First-principles data

Q: What does rev-vdW-DF2 give for RhCl2(ads) on P-precovered Rh(211) with an P areal density of 3.7 × 10^14 cm⁻² (surface cell area 1.07 nm²)?
A: The shortest Rh-P distance (adsorbate Rh, surface P) is 2.49 angstrom, the d_min(Rh_ads-Rh_surf) is 2.66 angstrom, the shortest Cl-Rh distance (adsorbate Cl, surface Rh) is 2.41 angstrom and the maximum Rh-Cl bond length within the adsorbate is 2.49 angstrom.